Calculated properties

DFT-PBEsol predicts that the Hf₅Mn₄Ga (110) surface in P4/mmm (6.7 Å slab) has a net spin moment of 0.59 μB/atom.
DFT-r2SCAN gives substitutional Sb on the Sn site (Sb(Sn)) (next to 4 S and 2 Se) in ZrSnS₃Se in C2/m (site fraction 1/4) a substitution energy E_sub of 0.58 eV.
DFT-r2SCAN predicts that V2Ir3Al in P4/mmm has a formation enthalpy of -0.71 eV/atom.
DFT-PBEsol gives CaHfIrGa in F-43m a ν (Hill average) of 0.310, a longitudinal acoustic velocity (polycrystalline average) of 4.292 km s⁻¹, a vt (polycrystal) of 2.252 km s⁻¹ and a Debye temperature (elastic) of 290.0 K.